When O vacancy with 2 added H atoms near the amorphous SiO₂/amorphous InGaZnO₄ interface (a-InGaZnO₄ side of interface 1, d = 1.3 Å) is calculated with r2SCAN (remark: one site in one model; shallow levels aren't counted; the passivant doesn't stay bonded at the defect; includes a wider rearrangement of the stack), the stable charge across the gap of amorphous InGaZnO4 is 4 e. We ran r2SCAN on an O vacancy plus added H and F near the interface between amorphous Al₂O₃ and the amorphous InGaZnO₄ beneath it (a-InGaZnO₄ side of interface 1, d = 2.4 Å) (remark: one site in one model; shallow levels aren't counted) and found that its stable charge across the gap of amorphous InGaZnO4 is 2 e.